First-principles data

formula & symmetry & theory & mean Sc-site bond distance (CN = 8) [Å] \\
\hline
wolframite-type ScNbO$_4$ & P2/c & PBEsol & 2.376 \\